Computed values

mBEEF run on K₃H₂GeNO₃ (P1̄), substitutional silicon on the germanium site, on 1 of 4 sublattice sites (remark: doubtful: it includes the strain energy of another functional's geometry) finished: substitution energy = -3.28 eV
rev-vdW-DF2 run on MgYAg6 (C2/m), Hf substituting for Y, 1 in 4 (remark: doubtful: it includes the strain energy of another functional's geometry) finished: substitution energy = 0.90 eV
r²SCAN+D3(BJ)-ATM run on TaTiN (P3m1), substitutional oxygen on the nitrogen site, on 1 of 9 sublattice sites finished: substitution energy = -0.85 eV
r²SCAN+D3(BJ) run on Pt₃VTe₈ (P3̄m1), substitutional tantalum on the platinum site (site 2 of 2), on 1 of 9 sublattice sites finished: substitution energy = 1.47 eV
mBEEF run on Mo₂Ta₂Se₅Te₃ (P3m1), substitutional bismuth on the tellurium site (site 1 of 3), on 1 of 9 sublattice sites (remark: doubtful: it includes the strain energy of another functional's geometry) finished: substitution energy = 1.33 eV
MACE-MPA-0 (machine-learned potential) run on D022 Al₃Ti, substitutional mercury on the aluminum site (site 1 of 2), on 1 of 27 sublattice sites finished: substitution energy = 1.35 eV
PBEsol+D3 run on AuLaSrSTe₂ (Cmcm), substitutional sodium on the strontium site, on 1 of 6 sublattice sites (remark: doubtful: it includes the strain energy of another functional's geometry) finished: substitution energy = 3.27 eV
r2SCAN run on Pd₇Sr₃Si₂ (C2/m), substitutional gallium on the silicon site, on 1 of 6 sublattice sites finished: substitution energy = 0.10 eV
r2SCAN run on Ga₂Mg₅ (C2/c), substitutional cadmium on the gallium site, on 1 of 8 sublattice sites finished: substitution energy = 0.36 eV
vdW-DF3-opt2 run on 3R-InSe, substitutional gallium on the selenium site (site 2 of 2), on 1 of 14 sublattice sites finished: substitution energy = 2.64 eV
PBEsol run on Sc₅Se₄ (I4/m), substitutional tellurium on the selenium site, on 1 of 12 sublattice sites finished: substitution energy = 0.92 eV
PBEsol run on spinel Ga₂ZnO₄, substitutional nickel on the zinc site, on 1 of 4 sublattice sites finished: substitution energy = 2.67 eV
HSE06 run on beta-NbBiO₄, substitutional silicon on the oxygen site (site 6 of 8), on 1 of 16 sublattice sites finished: substitution energy = 6.77 eV
r2SCAN run on Ag₃NO₃Se (R3c), substitutional calcium on the silver site, on 1 of 12 sublattice sites finished: substitution energy = -4.43 eV
PBEsol run on SnY₄PTe₂ (P2/m), substitutional iodine on the tellurium site (site 1 of 2), on 1 of 8 sublattice sites finished: substitution energy = 0.39 eV
PET-OMat-S (machine-learned potential) run on Sn₆AuCo (R3̄), substitutional silver on the gold site, on 1 of 4 sublattice sites finished: substitution energy = 0.62 eV
PBEsol run on UO3 (P212121), P substituting for O (site 1 of 3), 1 in 24 finished: substitution energy = 4.85 eV
PBEsol run on rock-salt NbC (Fm-3m), Cr substituting for Nb, 1 in 16 (remark: doubtful) finished: substitution energy = 2.12 eV
PET-OMat-S (machine-learned potential) run on Pd₁₄NbSc (P4/mmm), substitutional cadmium on the palladium site (site 2 of 5), on 1 of 28 sublattice sites finished: substitution energy = -1.14 eV
HSE06 run on CoAsTe (P2₁3), substitutional selenium on the arsenic site, on 1 of 16 sublattice sites (remark: doubtful: it includes the strain energy of another functional's geometry) finished: substitution energy = 0.41 eV
rVV10 run on kawazulite (Bi₂Te₂Se), substitutional arsenic on the bismuth site, on 1 of 14 sublattice sites finished: substitution energy = 0.71 eV
SevenNet-l3i5 (machine-learned potential) run on PdMg₂O₄ (Imma), substitutional calcium on the magnesium site (6-fold site), on 1 of 16 sublattice sites finished: substitution energy = 0.01 eV
PET-MAD-S 1.6 (machine-learned potential) run on Al₅Pd (I4/mcm), substitutional tin on the aluminum site (9-fold site), on 1 of 40 sublattice sites finished: substitution energy = 0.69 eV
r²SCAN+rVV10 run on VBa₂O₄ (P2₁/c), substitutional phosphorus on the oxygen site (site 3 of 4), on 1 of 16 sublattice sites (remark: doubtful: it includes the strain energy of another functional's geometry) finished: substitution energy = 4.03 eV
PBEsol+D3 run on Sn4S3Se5 (P3m1), I substituting for Se (site 2 of 5), 1 in 15 (remark: doubtful: it includes the strain energy of another functional's geometry) finished: substitution energy = -0.17 eV
MACE-MPA-0+D3(BJ) (machine-learned potential) run on InBa₃Se₄Br (Fmmm), substitutional sulfur on the bromine site, on 1 of 4 sublattice sites finished: substitution energy = 1.45 eV
MS-PBEl run on PtRhSr₂N (P4/mmm), substitutional arsenic on the nitrogen site, on 1 of 6 sublattice sites (remark: doubtful: it includes the strain energy of another functional's geometry) finished: substitution energy = 1.75 eV
PBEsol run on K3Ag2F7 (Ccce), Zn substituting for Ag, 1 in 4 finished: substitution energy = -3.42 eV
PBEsol run on In3AlPAs3 (Pmm2), Ga substituting for Al, 1 in 4 finished: substitution energy = 0.36 eV
HSE06 run on 1T-SnSe₂ (P3̄m1), substitutional titanium on the tin site, on 1 of 9 sublattice sites (remark: doubtful: it includes the strain energy of another functional's geometry) finished: substitution energy = -2.10 eV
r2SCAN run on Zr₄C₂SbS (P6̄m2), substitutional hafnium on the zirconium site (site 1 of 2), on 1 of 16 sublattice sites finished: substitution energy = 0.14 eV
optB88-vdW run on Pt₃S₂Se₂Te₂ (P3m1), substitutional arsenic on the sulfur site (site 2 of 2), on 1 of 8 sublattice sites (remark: doubtful: it includes the strain energy of another functional's geometry) finished: substitution energy = 0.20 eV